First-principles data

compound  case  method  remark  electron work function [eV]
ReWS4  substitutional Se impurity at the S site (Se_{S}) (site 3 of 4) in a sheet, on 1 of 24 sublattice sites  GGA-PBEsol  doubtful  5.54